According to r2SCAN molecular dynamics, one impact of a neutral 5 eV H atom on amorphous SiO₂ with 1.4 free OH groups per nm² (incident along the normal, aimed at a point 0.1 Å from the highest Si atom, on a line that passes 1.28 Å from O at the top and 1.96 Å from H 0.1 Å above the top, slab at 0 K, depths below the host's highest atom, negative above it) (remark: one trajectory, not a mean; a learned potential made the glass) has a kinetic energy of the projectile (at 13 fs) of 4.04 eV, a kinetic energy of the projectile (at 15.2 fs) of 4.38 eV and a kinetic energy of the projectile (at 17.3 fs) of 4.43 eV.
At the r2SCAN level, a vacancy of In next to a vacancy of P in zinc-blende InP [F-43m] (charge -2, atom: In with 3 P at 2.61 to 2.67 Å and 1 In at 3.15 Å, 2.1 Å from the defect) shows a Bader charge of In (ground state) of 0.59 e and a change in the Bader charge of In (from the perfect crystal) of -0.23 e.
According to PBEsol on HSE06 geometries, the tin–vacancy complex (Sn_{Hf}–Vac_{O}) in monoclinic hafnia [P2₁/c] (charge -1, spin 1/2, on the O site with 3 Hf at a mean 2.08 Å, about C1 symmetry, nucleus: Hf with 6 O at 2.03 to 2.24 Å, 3.0 Å from the atom with the most spin) has a net spin on the atom (in its Voronoi cell) of 0.123 electrons.
At the PBEsol level, the Ir_n cluster (n = 3) on Si(100)-(2×1) precovered with one NH₂ + H pair per dimer, all NH₂ on a single side of the dimer row (energetically lowest form found, including reactive binding to the surface) (remark: the same calculation in r2SCAN+rVV10 missed its lab check; an atom lies within the surface; may include a change of the surface itself; it reacts with the surface, and a lower structure may well be missing) shows a binding energy per atom against isolated adatoms (positive if bound) of 0.45 eV.
At the PBEsol level, Sb substituting for Si at the Σ9 (221)[1-10] symmetric tilt grain boundary in fluorite CoSi2 (one solute atom per 1.27 nm²) (remark: not checked against measurements) shows a Rice-Wang change in the work of separation per solute atom (negative if embrittling) (solute left where the cleavage finds it) of -1.34 eV.
At the r2SCAN level, the jump of one solute V atom into a neighboring Cu vacancy in Cu [Fm-3m] (2.53 Å jump with fractional vector 0, 0.5, 0.5) (remark: not checked against measurements; sensitive to the k-points; not relaxed in its magnetic state) shows an energy barrier of 0.52 eV.
At the ωB97X-D3(BJ) level, gaseous COBr⁺ (singlet, cation of: bromooxocarbon) shows a zero-point energy of 0.240 eV.
At the r2SCAN+rVV10 level, bis(diethylamino)silane adsorbed on a full inhibitor layer of (dimethylamino)trimethylsilane (bound by SiMe3(NMe2) → SiC5H14N* + ½ H2; 1.9 per nm²), less one molecule per cell, on clean (0001) surface of ruthenium (A = 1.57 nm² per cell) (remark: not checked against measurements; the inhibitors move aside, over an unknown barrier) shows a molecular adsorption energy (negative if bound) of -3.85 eV.
At the r2SCAN-D4/SMD//B3LYP-D4 level, the aqueous cleavage of the Ge-Si bond of Ge(SiH3)(OH)2-SiH3 (a cluster model of SiGe) by HF2⁻ with NH4⁺ (3 further explicit waters, etchant at 1 mol/L, its parts already together, associative path) (remark: this method missed its lab check) shows a Gibbs energy of the reactant complex relative to the separated reactants (25 °C) of 6.1 kJ/mol, a Gibbs energy of the first transition state relative to the separated reactants (Ge-F forms, 25 °C) of 42.3 kJ/mol, a Gibbs energy of the first intermediate relative to the separated reactants (adduct, 25 °C) of 25.9 kJ/mol, a Gibbs energy of the second transition state relative to the separated reactants (Ge-Si breaks, 25 °C) of 127.8 kJ/mol, a Gibbs energy of the second intermediate relative to the separated reactants (with the bond broken and a new group on the center, 25 °C) of 126.0 kJ/mol and a Gibbs energy of the third transition state relative to the separated reactants (H transfer, 25 °C) of 118.1 kJ/mol.
According to CCSD(T)//ωB97X-D3(BJ), the gas-phase atomization of BiO to Bi + O (remark: not checked against measurements) has a bond dissociation energy at 0 K of 3.62 eV.
According to PBEsol on HSE06 geometries, the nitrogen–vacancy complex (N_{O}–Vac_{O}) in hafnon (hafnium orthosilicate) (charge 0, spin 1/2, about Cs symmetry, nucleus: O with 1 Si at 1.64 Å and 2 Hf at 2.11 to 2.24 Å, 1.64 Å from the atom with the most spin, mean of 2 alike) (remark: this charge is never the stable one) has an isotropic ¹⁷O hyperfine coupling a of -21.9 MHz, an axial ¹⁷O hyperfine coupling b (A∥ = a + 2b) of -6.54 MHz, a quadrupole coupling eQVzz/h of ¹⁷O of -2.63 MHz and a net spin on the atom (in its Voronoi cell) of 0.043 electrons.
According to r2SCAN, an O atom (neighbours Zn at 1.90 Å (which has 4 O), Zn at 1.95 Å (3 O), Zn at 2.00 Å (4 O), Zn at 2.09 Å (5 O); 3.51 Å from the defect) at an O vacancy (charge +1; the missing O was bonded to 2 Ga and 1 Zn; nearest metals Ga at 2.3 Å, Zn at 2.7 Å, Ga at 3.2 Å, Ga at 3.3 Å and Zn at 3.5 Å) in InGaZnO₄ with an amorphous structure (remark: a learned potential made the glass; this form is never the stable one in HSE06) has a net s spin on the atom (in its PAW sphere) of 0.005 electrons and a net p spin on the atom (in its PAW sphere) of 0.064 electrons.
At the HSE06 on r2SCAN geometries level, a Zn atom (neighbours O at 1.91, 2.00 and 2.04 Å; nearest metal In at 3.05 Å; 1.99 Å from the defect) at an O vacancy (charge +1; the missing O was bonded to 1 In and 2 Zn; nearest metals In at 2.0 Å, Zn at 2.0 Å, Zn at 2.5 Å, In at 3.4 Å and In at 3.4 Å) in amorphous phase of In-Ga-Zn-O with 1:3:2 cation stoichiometry (remark: a learned potential made the glass; this form is never the stable one in HSE06) shows a net s spin on the atom (in its PAW sphere) of 0.031 electrons, a net p spin on the atom (in its PAW sphere) of 0.029 electrons and a net d spin on the atom (in its PAW sphere) of 0.007 electrons.
According to ωB97X-D3(BJ), gaseous TaCl5(py)⁻ (doublet, anion of: pentachloro(pyridine)tantalum) has a zero-point energy of 2.655 eV.
According to LAK on r2SCAN geometries, a Zn atom (neighbours O at 1.98, 2.02, 2.07 and 2.11 Å; H at 1.78 Å; nearest metal Zn at 2.94 Å; 1.78 Å from the defect) at interstitial H (charge 0; as H on metal; nearest metals Zn at 1.7 Å, Zn at 1.8 Å, Zn at 3.1 Å, Zn at 3.3 Å and Ga at 3.3 Å) in amorphous Ga-Zn mixed oxide with a molar Ga-to-Zn ratio of 1:5 (remark: a learned potential made the glass; the structure isn't a minimum in HSE06; the isotropic part lacks core polarization; this form is never the stable one in HSE06) has an isotropic ⁶⁷Zn hyperfine coupling of -38.7 MHz, a principal ⁶⁷Zn hyperfine value (smallest in size) of -31.8 MHz, a principal ⁶⁷Zn hyperfine value (middle in size) of -32.5 MHz and a principal ⁶⁷Zn hyperfine value (largest in size) of -51.7 MHz.
According to HSE06, H_i close to the Ge(001)–GeO₂ boundary (2.4 Å deep in the amorphous GeO₂ measured from interface #1, number of O bonds 1 for charge +1 e and 1 for charge -1 e) (remark: one site in one model; shallow levels aren't counted; the H stays a proton, with its electrons on the stack's own atoms) has a stable charge with the Fermi level at the VBM of Ge of 0.00 e and a stable charge with the Fermi level at the CBM of Ge of -1 e.
According to r2SCAN+rVV10//rev-vdW-DF2, the reaction MoH2Cp2(g) + 7 CH3OH(g) → Mo(s) + 7 CO(g) + 10 CH4(g) (remark: this method missed its lab check, putting depositions too far uphill) has an electronic reaction energy of -0.63 eV, a reaction free energy with each gas at 1 bar (200 °C) of -7.49 eV, a reaction free energy with each gas at 1 bar (300 °C) of -8.74 eV and a reaction free energy with each gas at 1 bar (400 °C) of -9.98 eV.
At the transition-state theory on ωB97M-V//r2SCAN+rVV10 level, trimethylaluminium adsorbed on a-Si₃N₄ with 4.3 NH₂/nm² and 4.3 NH/nm² (A = 1.16 nm² per cell) (remark: not checked against measurements; one patch of a glass that a learned potential made; the slab has a lower form) shows a Arrhenius activation energy of molecular desorption (250 °C) of 1.54 eV, a log10 of the rate constant of molecular desorption in s⁻¹ (150 °C) of 0.6, a log10 of the rate constant of molecular desorption in s⁻¹ (250 °C) of 4.1, a log10 of the rate constant of molecular desorption in s⁻¹ (350 °C) of 6.5 and a log10 of the rate constant of molecular desorption in s⁻¹ (450 °C) of 8.2.
At the r2SCAN-D4//PBE0-D3(BJ) level, the gas-phase reaction Mo(OEt)4 → MoH(OEt)3 + MeCHO (remark: not checked against measurements) shows a reaction enthalpy at 298 K of 127.5 kJ/mol.
At the HSE06 (partly with r2SCAN force constants) + T-matrix and Boltzmann transport level, the Zr vacancy in monoclinic zirconium dioxide (defects of charge -4, no scattering by free electrons or holes, mean over crystal directions) (remark: the same calculation in r2SCAN missed its lab check on dopants that give free carriers; the defect's scattering is probably a little low; the change in the bonds probably reaches beyond the atoms calculated; the host's anharmonic force constants fit less well than usual; a lower structure may have been missed; this charge state may not be the stable one) shows a lattice thermal conductivity at 300 K (1e17 defects/cm³) of 11.1 W/(m K), a lattice thermal conductivity at 300 K (1e18 defects/cm³) of 11.0 W/(m K), a lattice thermal conductivity at 300 K (1e19 defects/cm³) of 10.3 W/(m K), a lattice thermal conductivity at 300 K (1e20 defects/cm³) of 7.11 W/(m K) and a lattice thermal conductivity at 300 K (1e21 defects/cm³) of 3.19 W/(m K).
According to r2SCAN+rVV10//rev-vdW-DF2, MoOI* → MoO* + I* on the Si-terminated (10-11) surface of hexagonal MoSi₂ (remark: this method puts whole depositions too far uphill; the surface itself rearranges) has a reaction energy (each species adsorbed separately) of 0.27 eV.
According to RPBE + dilute-defect thermodynamics with r2SCAN vibrations, interstitial Al in RhAl [Pm-3m] (Al-Rh dumbbell on Rh's site, oriented about ⟨1-10⟩) (remark: not checked against measurements) has a log10 of the equilibrium concentration per lattice site at 400 °C (stoichiometric crystal) of -48.6, a log10 of the equilibrium concentration per lattice site at 400 °C (0.2 at.% excess Al) of -43.9 and a log10 of the equilibrium concentration per lattice site at 400 °C (0.2 at.% excess Rh) of -53.3.
At the HSE06 ΔSCF on r2SCAN geometries level, a Ga atom (with a share of the trapped electrons; neighbours O at 1.89, 1.91 and 1.93 Å; nearest metal Ga at 2.37 Å; 3.17 Å from the defect) at interstitial H (charge -1; as a hydroxyl; nearest metals Ga at 2.4 Å, Ga at 2.7 Å, Ga at 2.8 Å, Ga at 2.9 Å and Ga at 3.1 Å) in Ga₂O₃ with an amorphous structure (remark: not checked against measurements; a learned potential made the glass; metals trap two of the electrons, and in HSE06 such forms are almost never as stable as charge +1; without the cell's charged background, about 0.2 eV higher per unit of positive charge) shows a core-level Ga 2p binding-energy shift (relative to its element's mean in the defect-free film) of -0.70 eV.
At the B2GP-PLYP-D3(BJ)//ωB97X-D3(BJ) level, gaseous MoO3 (name: molybdenum trioxide) (remark: this method's mean absolute error is over its lab check's limit) shows an adiabatic ionization energy of 11.19 eV.
According to r2SCAN+rVV10, polar orthorhombic (Pca21) Hf0.5Zr0.5O2 with Y on 6.25% of the cation sites, Sc on 6.25% of the cation sites and compensating vacancies on 3.12% of the O sites (stress-free, one quasi-random Hf14Zr14Y2Sc2O62 cell, uniform polarization reversal with oxygen crossing the cation planes, through Pbcm) (remark: the polar phase is strongly distorted) has a mean travel of the anions relative to the cations of 0.842 Å and an effective charge of an anion over its travel of -2.00 e.
According to optB88-vdW//rev-vdW-DF2, Al(CH₃CH(CH₂)CH₃)2F* decomposition to Al(CH₃CH(CH₂)CH₃)F* and CH₃CH(CH₂)CH₃* on the Al-terminated (110) surface of Al₃Ta (remark: the same calculation in rev-vdW-DF2 missed its lab check) has an activation barrier from the adsorbed reactant of 0.58 eV and an energy of the transition state relative to the gas-phase reactant of -1.39 eV.
According to r2SCAN-D4//ωB97X-D3(BJ), the gas-phase dissociative electron attachment e⁻ + CuCp(py) → CuCp⁻ + pyridine (py: pyridine) (remark: not checked against measurements; a structure keeps a stray imaginary mode) has a thermochemical threshold energy at 0 K of 0.90 eV.
At the r2SCAN level, an O atom (neighbours Zn at 1.95 Å (which has 4 O), Zn at 2.14 Å (4 O), In at 2.16 Å (5 O), In at 2.25 Å (5 O); 2.63 Å from the defect) at an O vacancy (charge 0; the missing O was bonded to 1 In and 3 Zn; nearest metals In at 1.7 Å, Zn at 2.0 Å, Zn at 2.3 Å, Zn at 2.5 Å and Zn at 3.4 Å) in amorphous phase of In-Ga-Zn-O with 3:1:2 cation stoichiometry (remark: not checked against measurements; a learned potential made the glass; it may ionize in a larger cell; with the core hole its sign may differ) shows an initial-state O 1s binding-energy shift (relative to its element's mean in the defect-free film) of 0.29 eV and an initial-state O 1s binding-energy shift (relative to the same atom without the defect) of 0.61 eV.
At the optB88-vdW//rev-vdW-DF2 level, CH₂C(O)CHCC(ads) → CCCHCO(ads) + CH₂(ads) on Co(0001) (remark: the same calculation in rev-vdW-DF2 missed its lab check) shows an activation barrier from the adsorbed reactant of 0.73 eV.
At the ωB97M-V//ωB97X-D3(BJ) level, the gas-phase dissociative ionization e⁻ + BCl2(NMe2) → BCl(NMe2) + Cl⁺ + 2 e⁻ (remark: not checked against measurements) shows a thermochemical threshold energy at 0 K of 18.23 eV.
At the HSE06 + Boltzmann transport with a constant relaxation time level, La3Al [Pm-3m] (r2SCAN structure) (remark: the same calculation in r2SCAN missed its lab check on Hall coefficients for a constant mean free path; the lattice has imaginary phonons at 295 K in one or more functionals) shows an ordinary weak-field Hall coefficient at 295 K (negative if electron-like) of -0.166 ×10⁻¹⁰ m³/C.
According to scalar-relativistic r2SCAN, a free pair of neutral oxygen and iodine atoms (lowest-energy electronic solution found, head-on encounter, energy as E_CM) (remark: not checked against measurements) has a distance of closest approach (at 1 eV) of 1.499 Å, a distance of closest approach (at 3 eV) of 1.441 Å, a distance of closest approach (at 10 eV) of 1.318 Å, a distance of closest approach (at 30 eV) of 1.154 Å, a distance of closest approach (at 100 eV) of 0.931 Å and a distance of closest approach (at 300 eV) of 0.694 Å.